Simulation summary

Within r²SCAN with HSE06 band edges, a tin dopant on an indium site in Cu1 In1 S5 Zn3 (space group P1) (1a position (1.0, 0.6, 0.2), optimal growth conditions for forming this defect) is found to have a ΔH_f (E_F = E_VBM + E_g/2) of 0.56 eV.

A substitutionally disordered alloy of Y₀.₂₃₈Mg₀.₇₆₂NiSb (space group F4̄3m) was studied in DFT (r2SCAN), where its average yttrium–nickel nearest-neighbour (NN) separation equals 2.70 Å and its average magnesium–nickel nearest-neighbour (NN) separation equals 2.64 Å.

Within DFT (r2SCAN), a (2 0 1̄)-oriented Ni5 Sb2 surface (space group C2/m) (top layer NiSb, then Ni₃Sb) is found to have an E_vac − E_F of 4.58 eV.

Within DFT (r2SCAN), a (0 1 0)-oriented K₃Zr(SO₄)F₅·H₂O surface (space group P2₁/c) (top layer O (out of SO₂), then H, O, SO (out of SO₂), H, O, O, 2 K, F, K, ZrF₂, F, F, F, F, ZrF₂, K, F, 2 K, O, O, H and SO₂) is found to have a filled surface-state position with respect to the VB maximum of 0.43 eV and an average surface stress (f_xx + f_yy)/2 (positive in tension) of 0.4 N/m.